HSE06 ΔSCF gives a Si atom (bonded to 2 O at 1.64 to 1.67 Å, 1 N at 1.73 Å and 1 Si at 2.42 Å; 1.5 Å from the defect's centre; 1.5 Å into the amorphous Si4O5N2 from the interface) at an N vacancy (charge 0; spin moment 1 μB; 0.4 Å into the amorphous Si4O5N2 from the interface) in a stack of (001)Si/Si<sub>4</sub>O<sub>5</sub>N<sub>2</sub> structure (remark: atoms' shifts narrowly missed their lab check; one small model of the interface; the mean of any spin-split line; the frozen core made Si's shifts 12% too large in test molecules; includes this model's interface dipole) a binding-energy shift of the Si 2p photoemission line from its mean position in the defect-free Si interior of 2.53 eV. r2SCAN ΔSCF on HSE06 geometries gives a Si atom (bonded to 4 Si at 2.36 to 2.51 Å; 4.2 Å from the defect's centre; 8.1 Å into the Si from the other interface) at interstitial H (charge -1; 8.1 Å into the Si from the interface) in a stack of Si3N4 on Si(001) (remark: atoms' shifts narrowly missed their lab check; one small model of the interface; the frozen core made Si's shifts 12% too large in test molecules) a binding-energy shift of the Si 2p photoemission line from its mean position in the defect-free Si interior of -0.72 eV. PBEsol ΔSCF on HSE06+D3(BJ) geometries gives a Si atom (bonded to 3 O at 1.65 to 1.66 Å and 1 Si at 2.42 Å; 1.4 Å from the defect's centre; 3.3 Å into the amorphous SiO2 from the interface) at an O vacancy (charge 0; 2.7 Å into the amorphous SiO2 from the interface) in a stack of amorphous SiO2 on monolayer MoS2 (remark: atoms' shifts narrowly missed their lab check; one small model of the interface; the frozen core made Si's shifts 12% too large in test molecules) an E<sub>B</sub> − ⟨E<sub>B</sub>⟩ for Si 2p (average taken inside the amorphous SiO<sub>2</sub> without the defect) of -0.65 eV, a silicon 2p chemical shift excluding final-state screening, referred to the average photoemission line inside the amorphous SiO<sub>2</sub> film without the defect of -0.08 eV and a Si 2p CLS, screening part (ref. mean line inside defect-free a-SiO<sub>2</sub>) of -0.57 eV. HSE06 ΔSCF predicts that a Si atom (bonded to 1 O at 1.60 Å, 1 F at 1.67 Å and 2 Si at 2.33 to 2.36 Å; bonded to the added F; 0.5 Å into the Si from the interface) at an O vacancy with added F (charge +1; 0.5 Å into the amorphous HfO2 from the interface) in a stack of (001)Si/HfO<sub>2</sub> structure (remark: atoms' shifts narrowly missed their lab check; one small model of the interface; the frozen core made Si's shifts 12% too large in test molecules) has a Si 2p core-level shift (CLS) referenced to the same atom in the defect-free cell of 0.29 eV.